Calculated properties

r2SCAN+rVV10 with HSE06 band edges run on F-43m YNiBi (100) on top of Fm-3m MgO (100) finished: valence offset (film less substrate) = 3.84 eV, conduction offset (film less substrate) = -2.64 eV